Simulation summary

We ran r²SCAN+rVV10 on Sn(NMe2)4 adsorbed on Si(111), with one Cl on each top Si atom (coverage 0.87 per nm², intact) and found that its shortest non-bonded adsorbate N to surface Cl distance is 3.16 Å, its largest Sn-N bond length change upon adsorption is 0.019 Å and its largest C-H bond length change upon adsorption is 0.012 Å.